Simulation summary

* the gas-phase dissociation GaBr3(NHMe2) → GaBr2(NHMe2) + Br: B2GP-PLYP-D3(BJ)//ωB97X-D3(BJ) (remark: not checked against measurements) bond dissociation energy D_0 3.93 eV